Simulation summary

At the r2SCAN level, a nearest-neighbor Hf_{La}–N_{O} pair in hexagonal lanthanum oxide (charge 0, at a 4-fold site of O, C3v symmetry, local vibrational mode: the 3rd highest of 3, mostly of atoms other than the defect's N, 2-fold degenerate) (remark: may lie within the host's longitudinal optical band) shows a proportion of the vibrational mode's kinetic energy carried by an O neighbour 2.80 Å away from the N of the defect (greater share of 2 such neighbours) of 0.21, a fractional contribution to the kinetic energy of the mode from one oxygen atom located 2.81 Å from the defect nitrogen of 0.21, a kinetic energy distribution (KED) fraction for the more weakly contributing of 2 O atoms located 2.80 Å from the defect N of 0.18, a mode KE fraction on one Hf (1.96 Å from defect N) of 0.04 and a fraction of the mode's kinetic energy localized on the defect's N atom of 0.03.
At the optB86b-vdW on r²SCAN geometries level, vacancy-assisted rhenium migration in IrAl (Pm-3m) (on the Al sublattice, in a pair with one Al vacancy) (remark: not checked against measurements; an upper bound; activation energies built on it missed their lab check) shows a 3D migration barrier of 2.42 eV and a peak energy of the highest impurity–vacancy exchange step, measured from the most strongly bound impurity–vacancy pair of 1.77 eV.